DFT results

- RuS2 [Pnnm]: DFT-r2SCAN c-axis hole effective mass 0.78 m_0, a-axis hole mass mh,a 0.81 m_0, hole eff. mass (b direction) 1.1 m_0
- MnMgP2O7 [P-1]: r²SCAN+U hole mass mh at 11 degrees from [1−10] 18 m_0, hole mass mh at 10 degrees from [110] 22 m_0
- GdCrON [Pca21]: DFT-r2SCAN c-axis hole effective mass 2.5 m_0, a-axis hole mass mh,a 3.1 m_0, hole eff. mass (b direction) 8.9 m_0
- CrBi2K3Se6 [C2/m]: r²SCAN+rVV10 hole eff. mass (b direction) 0.81 m_0, a-axis hole mass mh,a 1.2 m_0
- Mn5FeP6O24 [P1]: r²SCAN+U m* of holes at 12° from the normal to (001) 2.0 m_0, hole mass mh at 12 degrees from [111] 5.9 m_0, hole mass mh at 10 degrees from [1−10] 22 m_0
- TmGdRb2O4 [P-3m1]: DFT-r2SCAN valence-band hole effective mass within the ab plane 2.1 m_0
- Bi2N2Se3 [P-1]: r²SCAN+rVV10 hole mass mh at 23 degrees from [1−1−1] 0.68 m_0, hole effective mass at 25° from the a* axis 1.2 m_0, hole mass mh at 16 degrees from [1−11] 2.2 m_0
- Sn2CuTeS3 [R-3m]: r²SCAN+rVV10 valence-band hole effective mass within the ab plane 3.0 m_0, c-axis hole effective mass 0.42 m_0
- CrLiGeO4 [Imma]: r²SCAN+U hole eff. mass (b direction) 1.9 m_0, a-axis hole mass mh,a 3.9 m_0
- SrTi(PO4)2 [C2/c]: DFT-r2SCAN hole eff. mass (b direction) 2.7 m_0, m* of holes at 25° from the normal to (001) 3.3 m_0, mh* (25° from a) 20 m_0
- C13H19ClO3 [P-1]: r²SCAN+rVV10 effective hole mass along a direction tilted 11° from the c axis 19 m_0
- AgCs2ICl6 [I4/mmm]: r²SCAN+rVV10 valence-band hole effective mass within the ab plane 0.29 m_0, c-axis hole effective mass 5.9 m_0
- Cu2BiYSr2O7 [Ima2]: DFT-r2SCAN hole eff. mass (b direction) 0.43 m_0, c-axis hole effective mass 0.54 m_0, a-axis hole mass mh,a 20 m_0
- SnSiP2O8 [C2/m]: DFT-r2SCAN effective hole mass along a direction tilted 5° from the c axis 2.3 m_0, hole eff. mass (b direction) 3.3 m_0, hole effective mass at 5° from the a* axis 8.7 m_0
- Rb3NdTm2Se6 [C2/m]: r²SCAN+rVV10 a-axis hole mass mh,a 0.52 m_0, hole eff. mass (b direction) 0.53 m_0, effective mass of holes along c* 3.5 m_0
- Li6NI3 [I4/m]: DFT-r2SCAN valence-band hole effective mass within the ab plane 4.7 m_0, c-axis hole effective mass 5.7 m_0
- C6H4N2O2S3 [P21/c]: r²SCAN+rVV10 c-axis hole effective mass 2.3 m_0, mh* (⊥ bc plane) 25 m_0
- RhKBr4 [C2/c]: r²SCAN+rVV10 m* of holes at 7° from the normal to (001) 3.5 m_0, mh* (7° from a) 12 m_0, hole eff. mass (b direction) 17 m_0
- C16H14N2S3 [P-1]: r²SCAN+rVV10 hole mass mh at 10 degrees from [110] 6.9 m_0, m*h (∥ [1−10]) 10 m_0
- VNiK2Se4 [Fddd]: r²SCAN+rVV10 a-axis hole mass mh,a 2.1 m_0, hole eff. mass (b direction) 8.6 m_0
- Co6O5F7 [P1]: r²SCAN+U effective hole mass along a direction tilted 2° from the c axis 2.6 m_0, hole effective mass at 6° from the a* axis 6.6 m_0, hole mass 10° off the (010) normal 13 m_0
- Ba4BiAsO [Cmcm]: r²SCAN+rVV10 c-axis hole effective mass 0.27 m_0, a-axis hole mass mh,a 0.32 m_0, hole eff. mass (b direction) 6.7 m_0
- Cd2MgBr6 [C2/m]: r²SCAN+rVV10 mh* (13° from a) 1.2 m_0, m* of holes at 13° from the normal to (001) 2.0 m_0, hole eff. mass (b direction) 2.0 m_0
- K3RbCs4Cl8 [R-3m]: r²SCAN+rVV10 valence-band hole effective mass within the ab plane 5.3 m_0, c-axis hole effective mass 5.8 m_0
- CsReBr4 [Pbca]: r²SCAN+rVV10 hole eff. mass (b direction) 3.8 m_0, a-axis hole mass mh,a 4.4 m_0, c-axis hole effective mass 15 m_0
- VMn2O4 [P1]: r²SCAN+U hole mass 3° off the (010) normal 1.4 m_0, mh* (3° from a) 12 m_0
- CrCo3O8 [Cc]: r²SCAN+U hole eff. mass (b direction) 2.7 m_0, mh* (4° from a) 4.2 m_0, m* of holes at 4° from the normal to (001) 17 m_0
- PbNa3F7 [Cm]: DFT-r2SCAN m* of holes at 4° from the normal to (001) 2.3 m_0, hole eff. mass (b direction) 6.8 m_0, mh* (4° from a) 16 m_0
- PuScNa2Se4 [P2/m]: r²SCAN+rVV10 hole eff. mass (b direction) 0.25 m_0, mh* (2° from a) 0.79 m_0, m* of holes at 2° from the normal to (001) 13 m_0
- RbMgRuCl6 [P312]: r²SCAN+rVV10 valence-band hole effective mass within the ab plane 26 m_0
- PrP5O14 [P21/c]: DFT-r2SCAN effective hole mass along a direction tilted 7° from the c axis 19 m_0, hole eff. mass (b direction) 24 m_0, hole effective mass at 7° from the a* axis 43 m_0
- wurtzite AlN [P63mc]: DFT-r2SCAN valence-band hole effective mass within the ab plane 3.7 m_0, c-axis hole effective mass 0.42 m_0